Computed values

At the SevenNet-0 (machine-learned potential) level, Al₃As₂Ga₅N₃Sb₃ (space group #156) (remark: doubtful: the cell and its end members may not have kept one structure) shows an enthalpy of mixing ΔH_mix from the P3m1 end members Ga₅Al₃N₃As₅ and Ga₅Al₃N₃Sb₅ of -5.163 meV per atom.